Simulation summary

When a Zn atom (with a share of the trapped electrons; neighbours O at 1.95, 1.96 and 2.10 Å; nearest metal In at 2.49 Å; 3.08 Å from the defect) at interstitial H (charge -1; as a hydroxyl; nearest metals Ga at 2.3 Å, Zn at 2.5 Å, Zn at 2.6 Å, In at 3.0 Å and Zn at 3.1 Å) in amorphous InGaZnO$_4$ quenched at 3 K/ps is calculated with DFT-r2SCAN (remark: not checked against measurements; a learned potential made the glass; it may ionize in a larger cell; metals trap two of the electrons, and in HSE06 such forms are almost never as stable as charge +1; without the cell's charged background, about 0.2 eV higher per unit of positive charge; with the core hole its sign may differ), the initial-state ΔBE(Zn 1s) vs. the Zn mean in the defect-free film is 0.58 eV and the Zn 1s binding energy shift without final-state effects, relative to the same atom in the absence of the defect is 0.18 eV.